Relaxed structures from a DFT study of Ti on Ga's site at the Ga core of the 90° Shockley partial in GaAs (F-43m)

They can include metastable forms and reference structures, such as a clean host or a free molecule. Learned potentials proposed many of the starting structures, and made any amorphous part.

The defect in the dipole's cell (As288Ga287Ti, net moment 1 μB), relaxed in r2SCAN:
576
Lattice="19.6274 -19.6999 0.0151 21.968 19.6999 -0.0305 0 0 16.0337" pbc="T T T"
As 20.432 -16.825 0.011
Ga 22.725 -15.999 0.009
As 15.681 -13.527 0.014
As 22.625 -13.542 0.007
Ga 18.004 -12.707 0.013
As 10.98 -10.243 0.028
As 17.97 -10.247 0.01
Ga 13.31 -9.395 0.011
Ga 20.291 -9.434 0.006
As 20.326 -6.975 0.006
As 27.201 -6.995 -0.002
Ga 22.643 -6.154 0.001
Ga 29.503 -6.204 0.017
Ga 8.594 -6.108 0.026
Ga 15.702 -6.129 0.006
As 8.507 -3.653 0.029
As 22.767 -3.694 -0.001
As 29.56 -3.746 0.012
Ga 3.791 -2.868 0.01
Ga 18.202 -2.865 -0.004
As 18.548 -0.421 -0.007
Ga 1.102 0.416 0.021
As 35.446 2.83 0.005
As 21.149 2.872 -0.008
Ga 23.478 3.709 -0.009
Ga 37.757 3.715 -0.01
Ga 16.652 3.756 -0.007
As 30.604 6.109 0.033
As 16.714 6.19 0.001
As 23.585 6.164 -0.003
Ga 19.007 6.993 -0.005
Ga 25.913 6.978 0.002
Ga 32.94 6.967 0.004
As 19.022 9.439 0.001
As 25.947 9.438 0
Ga 14.427 10.205 0.023
Ga 21.318 10.265 -0.007
Ga 28.272 10.264 0.014
As 21.274 12.719 -0.009
As 28.245 12.727 -0.002
Ga 16.683 13.464 -0.01
Ga 23.576 13.542 -0.012
As 23.458 15.997 -0.023
Ga 18.843 16.8 -0.02
As 3.442 -0.417 0.076
Ga 7.913 0.394 0.053
Ga 30.589 3.624 0.086
As 14.4 12.644 0.067
Ga 31.869 -3.016 0.215
Ga 13.915 0.625 0.25
As 32.427 -0.626 0.724
Ga 11.665 0.651 1.264
As 34.72 -0.615 1.743
As 12.251 -3.5 1.887
As 28.792 -0.475 1.948
Ga 24.332 0.426 1.93
As 10.975 2.951 1.874
Ga 8.705 7.002 1.942
As 16.982 -16.814 2.013
Ga 19.288 -15.984 2.016
As 19.171 -13.532 2.013
As 26.048 -13.515 1.987
Ga 14.473 -12.738 2.019
Ga 21.478 -12.716 2.009
As 14.467 -10.255 2.014
As 21.44 -10.261 2.007
As 28.306 -10.265 1.987
Ga 30.614 -9.512 1.998
Ga 9.817 -9.378 2.036
Ga 16.802 -9.428 2.016
Ga 23.743 -9.437 2.005
As 30.603 -7.084 2.006
As 16.841 -6.96 2.021
As 23.77 -6.984 2.004
As 9.822 -6.886 2.029
Ga 19.179 -6.151 2.012
Ga 26.074 -6.178 1.999
Ga 12.168 -6.002 1.974
As 4.988 -3.68 2.022
As 19.311 -3.69 2.015
As 26.167 -3.72 1.996
Ga 35.102 -3.035 2.008
Ga 21.647 -2.858 2
Ga 28.469 -2.933 2.012
Ga 14.697 -2.8 1.97
As 15.235 -0.389 2.043
As 21.979 -0.41 1.981
Ga 17.522 0.417 2.024
Ga 39.27 0.433 1.973
As 4.24 2.868 1.998
As 17.728 2.875 1.998
As 24.641 2.873 1.985
Ga 34.156 3.579 2.01
Ga 6.498 3.743 1.959
Ga 20.029 3.701 1.999
Ga 27.012 3.672 1.997
Ga 13.22 3.831 1.953
As 27.09 6.14 2.001
As 34.102 6.079 1.998
As 13.274 6.247 1.994
As 20.131 6.156 2
Ga 29.438 6.948 2.042
Ga 15.578 6.988 2.005
Ga 22.437 6.987 2.001
As 15.58 9.423 2.023
As 22.468 9.444 2.001
As 29.463 9.435 2.018
Ga 17.869 10.242 2.006
Ga 24.782 10.268 2.002
As 17.827 12.689 2.006
As 24.75 12.728 1.997
Ga 20.111 13.524 1.997
Ga 27.067 13.561 2.003
As 19.997 15.977 1.984
Ga 22.275 16.816 1.982
As 21.954 19.273 1.986
Ga 32.887 -6.305 2.114
Ga 7.299 -2.81 2.06
Ga 4.643 0.419 2.064
As 31.71 2.774 2.139
As 32.851 -3.873 2.239
As 7.023 -0.351 2.193
Ga 31.035 0.399 2.454
As 11.871 -0.339 3.57
As 38.072 -0.428 3.915
Ga 27.648 0.406 3.902
Ga 35.69 0.417 3.881
As 14.312 2.913 3.946
Ga 9.866 3.786 3.917
As 9.849 6.22 3.938
As 20.44 -16.824 4.018
Ga 22.733 -15.998 4.02
As 15.677 -13.539 4.017
As 22.619 -13.547 4.013
Ga 18.001 -12.716 4.015
Ga 24.912 -12.728 4.005
As 10.982 -10.256 4.031
As 17.972 -10.257 4.015
As 24.866 -10.281 4.006
Ga 27.16 -9.484 3.995
Ga 13.305 -9.379 4.009
Ga 20.292 -9.441 4.011
As 20.328 -6.983 4.01
As 27.158 -7.049 4.003
As 13.323 -6.891 3.994
Ga 29.465 -6.337 4.01
Ga 22.641 -6.156 4.006
Ga 15.681 -6.102 4.023
Ga 8.631 -6.028 4.038
As 29.459 -3.921 4
As 36.231 -3.768 4.032
As 22.763 -3.7 4.001
As 15.784 -3.636 4.027
Ga 3.768 -2.881 4.024
Ga 25.076 -2.877 3.997
Ga 18.166 -2.848 4.016
Ti 11.068 -2.666 3.974
As 3.44 -0.425 4.019
As 25.35 -0.423 3.971
Ga 1.124 0.42 3.996
Ga 20.88 0.42 4.02
Ga 14.124 0.46 4.03
As 28.151 2.83 4.024
As 21.16 2.871 4
As 35.416 2.86 3.998
As 7.583 2.979 3.986
Ga 16.606 3.703 3.997
Ga 23.489 3.701 3.994
Ga 37.754 3.703 3.979
As 16.69 6.152 4.008
As 23.594 6.161 4
Ga 12.136 7.012 3.998
Ga 18.988 6.968 4.004
Ga 25.923 6.982 4.003
Ga 32.941 6.951 4.011
As 12.127 9.44 4.007
As 19.011 9.418 4.006
As 25.959 9.448 4.003
Ga 14.436 10.191 4.036
Ga 21.307 10.252 4.005
Ga 28.288 10.286 4.015
As 21.265 12.706 4.001
As 28.277 12.762 4.007
Ga 16.683 13.481 4.019
Ga 23.565 13.531 3.999
As 23.441 15.985 3.99
Ga 18.845 16.819 3.982
As 8.584 -3.535 4.051
As 18.533 -0.405 4.071
Ga 30.571 3.615 4.133
As 30.597 6.101 4.075
As 14.418 12.621 4.078
Ga 31.667 -3.045 4.242
Ga 8.077 0.583 4.274
As 31.154 -0.64 4.77
Ga 10.331 0.54 5.292
As 28.852 -0.623 5.762
As 34.775 -0.479 5.928
Ga 39.247 0.421 5.93
As 10.956 2.881 5.884
As 16.959 -16.823 6.018
Ga 19.273 -15.996 6.021
As 19.161 -13.54 6.023
As 26.047 -13.513 6.02
Ga 14.509 -12.698 6.021
Ga 21.47 -12.725 6.019
As 21.432 -10.269 6.018
As 28.308 -10.267 5.998
As 14.485 -10.231 6.01
Ga 30.608 -9.488 6.027
Ga 9.816 -9.389 6.035
Ga 16.817 -9.421 6.017
Ga 23.734 -9.448 6.008
As 30.601 -7.057 6.037
As 16.855 -6.961 6.011
As 23.755 -6.997 6.011
As 9.824 -6.901 6.035
Ga 19.189 -6.151 6.013
Ga 26.059 -6.207 6.009
Ga 12.181 -6.055 6.027
As 26.128 -3.76 6.009
As 4.952 -3.714 6.035
As 19.321 -3.696 6.007
As 12.25 -3.576 6.026
Ga 28.425 -3.028 5.985
Ga 21.656 -2.865 6.008
Ga 35.075 -2.944 6.019
Ga 7.245 -2.839 6.031
As 21.993 -0.418 6.016
Ga 24.31 0.438 5.996
As 4.235 2.874 6.011
As 17.704 2.867 6.008
As 24.624 2.882 6.007
Ga 6.503 3.745 6.013
Ga 13.238 3.709 5.966
Ga 20.02 3.687 6.002
Ga 26.979 3.699 6.002
Ga 34.235 3.694 6.04
As 20.124 6.146 6.008
As 13.255 6.159 5.987
As 27.078 6.159 6.015
As 34.155 6.156 6.014
Ga 8.711 6.993 5.958
Ga 15.554 6.955 6.015
Ga 22.434 6.974 6.004
As 15.571 9.398 6.037
As 22.463 9.431 6.008
As 29.455 9.448 6.026
Ga 17.865 10.219 6.011
Ga 24.777 10.251 6.008
As 17.833 12.665 6.011
As 24.737 12.709 6.004
Ga 20.11 13.528 6.004
Ga 27.05 13.535 6.007
As 19.997 15.987 5.991
Ga 22.278 16.825 5.994
As 21.971 19.286 5.966
Ga 32.895 -6.293 6.092
Ga 14.655 -2.776 6.059
As 6.753 -0.413 6.086
Ga 4.474 0.412 6.053
Ga 17.337 0.421 6.067
Ga 29.421 6.973 6.052
As 32.864 -3.859 6.172
As 14.941 -0.323 6.186
As 31.909 2.826 6.153
Ga 32.549 0.444 6.46
As 10.204 -0.409 7.628
Ga 10.821 -2.799 7.929
As 25.511 -0.423 7.937
Ga 27.902 0.418 7.897
Ga 35.928 0.393 7.884
Ga 9.882 3.745 7.907
As 9.845 6.185 7.95
As 20.431 -16.825 8.027
Ga 22.724 -15.999 8.026
As 15.68 -13.528 8.03
As 22.624 -13.542 8.023
Ga 18.003 -12.708 8.029
Ga 24.908 -12.687 8.012
As 10.98 -10.251 8.043
As 17.97 -10.248 8.026
As 24.879 -10.242 8.013
Ga 13.316 -9.42 8.023
Ga 20.29 -9.435 8.022
Ga 27.182 -9.444 8.002
As 13.356 -6.951 8.006
As 20.325 -6.976 8.023
As 27.2 -6.995 8.014
Ga 22.643 -6.155 8.018
Ga 29.503 -6.204 8.034
Ga 8.591 -6.119 8.04
Ga 15.703 -6.138 8.019
As 36.222 -3.795 8.006
As 8.494 -3.665 8.037
As 15.839 -3.68 8.015
As 22.767 -3.694 8.016
As 29.56 -3.746 8.028
Ga 3.785 -2.869 8.047
Ga 18.198 -2.868 8.017
Ga 25.085 -2.865 8.008
As 18.541 -0.424 8.015
As 38.223 -0.435 7.967
Ga 1.104 0.416 8.039
Ga 20.86 0.422 7.998
As 35.445 2.829 8.022
As 7.633 2.867 7.992
As 21.147 2.87 8.011
As 28.188 2.857 7.983
As 14.365 3 8.003
Ga 23.476 3.707 8.01
Ga 37.757 3.714 8.006
Ga 16.647 3.75 8.012
As 16.711 6.185 8.02
As 23.583 6.162 8.015
Ga 12.137 6.974 7.988
Ga 19.004 6.99 8.013
Ga 25.912 6.975 8.02
Ga 32.939 6.962 8.02
As 12.131 9.406 8.001
As 19.02 9.436 8.019
As 25.944 9.435 8.018
Ga 14.426 10.201 8.041
Ga 21.316 10.263 8.012
Ga 28.27 10.259 8.031
As 21.272 12.717 8.01
As 28.241 12.722 8.017
Ga 16.683 13.463 8.008
Ga 23.574 13.541 8.01
As 23.453 15.996 8.004
Ga 18.842 16.8 7.999
As 3.445 -0.416 8.092
Ga 7.914 0.386 8.065
Ga 30.588 3.621 8.103
As 30.603 6.106 8.05
As 14.4 12.641 8.084
Ga 31.869 -3.016 8.231
Ga 13.897 0.618 8.276
As 32.427 -0.627 8.74
Ga 11.651 0.599 9.307
As 34.72 -0.615 9.76
As 12.24 -3.575 9.887
Ga 24.332 0.426 9.947
As 10.974 2.921 9.901
As 16.981 -16.813 10.031
Ga 19.288 -15.984 10.033
As 19.171 -13.532 10.03
As 26.047 -13.513 10
Ga 14.474 -12.742 10.038
Ga 21.478 -12.716 10.025
As 14.468 -10.262 10.034
As 21.44 -10.261 10.023
As 28.306 -10.268 9.999
Ga 30.613 -9.513 10.014
Ga 16.803 -9.431 10.033
Ga 23.742 -9.438 10.021
As 30.603 -7.085 10.022
As 16.841 -6.962 10.037
As 23.769 -6.985 10.02
As 9.826 -6.897 10.04
Ga 19.179 -6.153 10.029
Ga 26.073 -6.178 10.015
Ga 12.178 -6.054 9.972
As 5.018 -3.671 10.049
As 19.312 -3.692 10.033
As 26.168 -3.72 10.012
Ga 35.1 -3.035 10.025
Ga 21.648 -2.859 10.017
Ga 28.47 -2.933 10.028
Ga 14.684 -2.809 9.996
As 28.792 -0.476 9.965
As 21.978 -0.411 9.998
Ga 17.505 0.41 10.044
Ga 39.27 0.434 9.99
As 4.24 2.868 10.013
As 17.721 2.868 10.017
As 24.641 2.873 10.003
Ga 34.156 3.578 10.027
Ga 6.497 3.746 9.972
Ga 20.023 3.698 10.018
Ga 27.012 3.671 10.014
Ga 13.214 3.817 9.979
As 27.09 6.14 10.018
As 34.102 6.078 10.015
As 13.27 6.235 10.013
As 20.129 6.153 10.018
Ga 8.707 6.998 9.951
Ga 15.573 6.982 10.024
Ga 22.436 6.987 10.019
As 15.578 9.417 10.04
As 22.469 9.445 10.018
As 29.462 9.433 10.035
Ga 17.867 10.239 10.024
Ga 24.784 10.271 10.02
As 17.826 12.686 10.024
As 24.756 12.732 10.016
Ga 20.109 13.523 10.015
Ga 27.074 13.569 10.023
As 19.994 15.976 10.005
Ga 22.272 16.816 10.005
As 21.954 19.274 10.003
Ga 9.817 -9.387 10.052
Ga 32.886 -6.305 10.13
Ga 7.343 -2.796 10.084
As 15.214 -0.4 10.07
Ga 4.649 0.419 10.08
Ga 29.437 6.946 10.06
As 7.034 -0.342 10.213
As 31.71 2.773 10.156
As 32.85 -3.873 10.255
Ga 31.035 0.398 10.471
As 11.757 -0.363 11.643
Ga 11.191 -2.751 11.938
As 38.071 -0.428 11.932
Ga 27.649 0.406 11.919
Ga 35.69 0.418 11.898
Ga 9.861 3.796 11.93
As 20.441 -16.824 12.035
Ga 22.734 -15.997 12.036
As 15.676 -13.538 12.038
As 22.62 -13.547 12.029
Ga 18.001 -12.716 12.033
Ga 24.912 -12.727 12.02
As 10.982 -10.258 12.049
As 17.971 -10.257 12.033
As 24.866 -10.28 12.021
Ga 27.16 -9.484 12.008
Ga 13.305 -9.384 12.03
Ga 20.292 -9.442 12.028
As 20.328 -6.984 12.028
As 27.158 -7.049 12.018
As 13.325 -6.897 12.012
Ga 29.465 -6.336 12.026
Ga 22.642 -6.157 12.023
Ga 15.682 -6.107 12.04
As 29.459 -3.92 12.016
As 36.229 -3.768 12.049
As 22.765 -3.701 12.017
As 15.781 -3.641 12.046
Ga 3.781 -2.879 12.04
Ga 25.078 -2.878 12.013
Ga 18.165 -2.848 12.033
As 3.443 -0.423 12.034
As 25.351 -0.424 11.988
Ga 1.126 0.421 12.012
Ga 20.879 0.42 12.036
As 28.152 2.829 12.041
As 14.289 2.869 11.966
As 21.16 2.872 12.017
As 35.416 2.861 12.015
As 7.577 2.993 12.002
Ga 16.583 3.683 12.014
Ga 23.49 3.704 12.011
Ga 37.754 3.704 11.998
As 16.682 6.138 12.025
As 9.847 6.228 11.951
As 23.598 6.165 12.016
Ga 32.942 6.949 12.029
Ga 12.136 7.015 12.014
Ga 18.981 6.96 12.021
Ga 25.927 6.989 12.019
As 12.126 9.442 12.022
As 19.009 9.413 12.023
As 25.969 9.459 12.019
Ga 21.306 10.25 12.022
Ga 28.3 10.304 12.03
As 21.267 12.706 12.018
As 28.304 12.787 12.021
Ga 16.682 13.481 12.035
Ga 23.568 13.532 12.016
As 23.45 15.987 12.007
Ga 18.842 16.819 11.999
Ga 8.672 -6 12.051
As 8.697 -3.493 12.054
As 18.531 -0.406 12.087
Ga 14.056 0.396 12.055
As 30.598 6.1 12.092
Ga 14.435 10.192 12.052
As 14.418 12.621 12.094
Ga 30.572 3.614 12.15
Ga 31.667 -3.044 12.259
Ga 8.071 0.603 12.301
As 31.154 -0.639 12.788
Ga 10.311 0.596 13.34
As 28.852 -0.623 13.779
As 34.775 -0.478 13.945
Ga 39.247 0.422 13.946
As 10.944 2.922 13.912
As 16.96 -16.822 14.035
Ga 19.274 -15.996 14.038
As 19.162 -13.54 14.04
As 26.045 -13.508 14.038
Ga 14.508 -12.692 14.043
Ga 21.472 -12.725 14.036
As 21.432 -10.269 14.035
As 28.307 -10.261 14.013
As 14.482 -10.223 14.035
Ga 30.608 -9.485 14.042
Ga 16.817 -9.419 14.036
Ga 23.735 -9.449 14.025
As 16.853 -6.96 14.032
As 23.756 -6.998 14.029
Ga 19.188 -6.152 14.031
Ga 26.06 -6.208 14.025
Ga 12.174 -6.045 14.035
As 26.129 -3.761 14.026
As 4.996 -3.7 14.037
As 19.324 -3.696 14.022
As 12.231 -3.56 14.024
Ga 28.425 -3.028 14.002
Ga 21.659 -2.865 14.023
Ga 35.074 -2.943 14.036
Ga 7.306 -2.814 14.04
As 21.996 -0.418 14.03
Ga 24.312 0.438 14.012
As 4.235 2.874 14.029
As 17.702 2.866 14.023
As 24.625 2.883 14.023
Ga 13.234 3.714 13.978
Ga 20.018 3.688 14.017
Ga 26.98 3.701 14.018
Ga 6.501 3.751 14.032
As 20.125 6.147 14.023
As 13.257 6.163 14.002
As 27.079 6.161 14.031
As 34.155 6.158 14.032
Ga 8.708 7.001 13.97
Ga 15.555 6.958 14.03
Ga 22.435 6.976 14.02
As 22.468 9.434 14.023
As 29.457 9.453 14.043
Ga 17.865 10.22 14.027
Ga 24.782 10.258 14.023
As 17.834 12.666 14.026
As 24.747 12.716 14.018
Ga 20.111 13.529 14.019
Ga 27.063 13.547 14.018
As 19.997 15.987 14.006
Ga 22.278 16.826 14.006
As 21.971 19.286 13.981
Ga 9.817 -9.387 14.052
As 30.601 -7.055 14.053
As 9.827 -6.896 14.054
Ga 32.895 -6.292 14.108
Ga 14.644 -2.78 14.073
As 6.751 -0.403 14.109
Ga 4.47 0.411 14.072
Ga 17.335 0.421 14.082
Ga 34.236 3.695 14.057
Ga 29.422 6.977 14.068
As 15.572 9.4 14.053
As 32.863 -3.858 14.189
As 14.943 -0.33 14.2
As 31.91 2.827 14.17
Ga 32.55 0.444 14.477
As 10.206 -0.384 15.653
Ga 10.833 -2.77 15.941
Ga 27.902 0.419 15.914
Ga 35.928 0.393 15.901
Ga 9.871 3.779 15.925
Ga 24.908 -12.686 16.032
As 24.879 -10.242 16.032
Ga 27.183 -9.444 16.02
As 13.345 -6.916 16.032
As 36.222 -3.794 16.022
As 15.846 -3.675 16.024
Ga 25.086 -2.865 16.025
As 25.511 -0.423 15.953
As 38.223 -0.435 15.984
Ga 20.865 0.423 16.013
As 7.633 2.875 16.012
As 28.189 2.858 15.999
As 14.37 3.009 16.013
As 9.84 6.21 15.969
Ga 12.138 6.981 16.002
As 12.132 9.411 16.016
